crystal & symmetry & method & result \\
\hline
Nb8Ru & I4/mmm & DFT (r2SCAN) & permittivity at 633 nm (ε1) -6.9; permittivity at 633 nm (ε2) 30 \\
cubic Eu$_3$Ir$_4$Ge$_4$ & No. 217 & DFT (r2SCAN) & net moment 0.00 μB/atom \\
tetragonal Ca$_2$PdIn$_8$ & No. 123 & DFT (r2SCAN) & reflectance (450 nm) 75 %; reflectance (550 nm) 76 %; reflectance (633 nm) 78 %; reflectance (650 nm) 78 % \\
monoclinic NiPt$_3$B$_2$ & No. 12 & DFT (r2SCAN) & resistivity times mean free path along worst axis 12.7 ×10⁻¹⁶ Ω m² \\